{"formula": "methylated a-SiO2 representing SiOCH, with surface densities of 2.8 nm⁻² for Si-CH3 and 1.4 nm⁻² for OH", "case": "tetraisopropoxohafnium adsorbed, surface cell area 1.45 nm²", "xc": "transition-state theory on r2SCAN+rVV10", "remark": "not checked against measurements; one patch of a glass that a learned potential made; the slab may have a lower form", "Arrhenius desorption activation energy of the intact molecule at 250 °C [eV]": 1.29, "log10 A (s⁻¹), molecular desorption, 250 °C": 22.0, "log10 k_des (k_des in s⁻¹) for desorption of the intact molecule at 150 °C": 6.6, "log10 k_des (k_des in s⁻¹) for desorption of the intact molecule at 250 °C": 9.5, "log10 k_des (k_des in s⁻¹) for desorption of the intact molecule at 350 °C": 11.5, "log10 k_des (k_des in s⁻¹) for desorption of the intact molecule at 450 °C": 12.9}
{"formula": "amorphous Si3N4 substrate (NH2 density 4.3/nm², NH density 4.3/nm²) after HCl-eliminating chemisorption of the MoCl5 precursor on N-H* to give N-MoCl4*", "case": "H2 adsorbed, surface cell area 1.16 nm²", "xc": "transition-state theory on HSE06-D3(BJ)//r2SCAN+rVV10", "remark": "not checked against measurements; one patch of a glass that a learned potential made; the precursor's own reaction is doubtful; the slab has a lower form", "Arrhenius desorption activation energy of the intact molecule at 250 °C [eV]": 0.01, "log10 k_des (k_des in s⁻¹) for desorption of the intact molecule at 150 °C": 12.5, "log10 k_des (k_des in s⁻¹) for desorption of the intact molecule at 250 °C": 12.5, "log10 k_des (k_des in s⁻¹) for desorption of the intact molecule at 350 °C": 12.5, "log10 k_des (k_des in s⁻¹) for desorption of the intact molecule at 450 °C": 12.5}
{"formula": "amorphous Ta2O5 with 4.7×10¹⁴ OH/cm²", "case": "tetrakis(dimethylamido)hafnium adsorbed on a full inhibitor layer of ethanol (bound by EtOH + OH* → C2H5O* + H2O; 4.7 per nm²), surface cell area 1.27 nm²", "xc": "transition-state theory on ωB97M-V//r2SCAN+rVV10", "remark": "not checked against measurements; one patch of a glass that a learned potential made; the slab has a lower form; with estimated vibrations", "Arrhenius desorption activation energy of the intact molecule at 250 °C [eV]": 1.44, "log10 k_des (k_des in s⁻¹) for desorption of the intact molecule at 150 °C": 6.6, "log10 k_des (k_des in s⁻¹) for desorption of the intact molecule at 250 °C": 9.9, "log10 k_des (k_des in s⁻¹) for desorption of the intact molecule at 350 °C": 12.1}
{"formula": "amorphous Al2O3 with 7.2×10¹⁴ OH/cm²", "case": "trichloro(cyclopentadienyl)hafnium adsorbed, surface cell area 1.11 nm²", "xc": "transition-state theory on ωB97M-V//r2SCAN+rVV10", "remark": "not checked against measurements; includes a surface proton's move; one patch of a glass that a learned potential made; the slab has a lower form", "Arrhenius desorption activation energy of the intact molecule at 250 °C [eV]": 1.91, "log10 k_des (k_des in s⁻¹) for desorption of the intact molecule at 150 °C": -3.8, "log10 k_des (k_des in s⁻¹) for desorption of the intact molecule at 250 °C": 0.6, "log10 k_des (k_des in s⁻¹) for desorption of the intact molecule at 350 °C": 3.5, "log10 k_des (k_des in s⁻¹) for desorption of the intact molecule at 450 °C": 5.6}
{"formula": "clean Mo(110)", "case": "triethylaluminium adsorbed, surface cell area 1.12 nm²", "xc": "transition-state theory on optB88-vdW//r2SCAN+rVV10", "remark": "not checked against measurements", "Arrhenius desorption activation energy of the intact molecule at 250 °C [eV]": 2.21, "log10 k_des (k_des in s⁻¹) for desorption of the intact molecule at 150 °C": -6.5, "log10 k_des (k_des in s⁻¹) for desorption of the intact molecule at 250 °C": -1.4, "log10 k_des (k_des in s⁻¹) for desorption of the intact molecule at 350 °C": 2.0, "log10 k_des (k_des in s⁻¹) for desorption of the intact molecule at 450 °C": 4.4}
{"formula": "clean Ru(0001)", "case": "HfCl4 adsorbed on a full inhibitor layer of butylphosphonic acid (bound by BuPO3H2 → PC4H10O3* + ½ H2; 5.7 per nm²), surface cell area 1.57 nm²", "xc": "transition-state theory on r2SCAN+rVV10", "remark": "not checked against measurements; the reference layer relaxed to a lower form; with estimated vibrations", "Arrhenius desorption activation energy of the intact molecule at 250 °C [eV]": 0.43, "log10 A (s⁻¹), molecular desorption, 250 °C": 16.5, "log10 k_des (k_des in s⁻¹) for desorption of the intact molecule at 150 °C": 11.4, "log10 k_des (k_des in s⁻¹) for desorption of the intact molecule at 250 °C": 12.4, "log10 k_des (k_des in s⁻¹) for desorption of the intact molecule at 350 °C": 13.0}
{"formula": "amorphous HfO2 with 6.7×10¹⁴ OH/cm²", "case": "methoxo(methyl)bis(methylcyclopentadienyl)hafnium adsorbed on a full inhibitor layer of butylphosphonic acid (bound by BuPO3H2 + OH* → PC4H10O3* + H2O; 3.3 per nm²), surface cell area 1.19 nm²", "xc": "transition-state theory on HSE06-D3(BJ)//r2SCAN+rVV10", "remark": "not checked against measurements; one patch of a glass that a learned potential made; with estimated vibrations", "Arrhenius desorption activation energy of the intact molecule at 250 °C [eV]": 0.81, "log10 k_des (k_des in s⁻¹) for desorption of the intact molecule at 150 °C": 9.0, "log10 k_des (k_des in s⁻¹) for desorption of the intact molecule at 250 °C": 10.9, "log10 k_des (k_des in s⁻¹) for desorption of the intact molecule at 350 °C": 12.2}
{"formula": "clean W(110)", "case": "WCl5 adsorbed on a full inhibitor layer of aniline (bound by aniline → C6H6N* + ½ H2; 2.0 per nm²), less one molecule per cell,, surface cell area 1.48 nm²", "xc": "transition-state theory on rev-vdW-DF2//r2SCAN+rVV10", "remark": "not checked against measurements; with estimated vibrations", "Arrhenius desorption activation energy of the intact molecule at 400 °C [eV]": 5.94, "log10 k_des (k_des in s⁻¹) for desorption of the intact molecule at 250 °C": -39.7, "log10 k_des (k_des in s⁻¹) for desorption of the intact molecule at 400 °C": -26.9, "log10 k_des (k_des in s⁻¹) for desorption of the intact molecule at 550 °C": -18.8}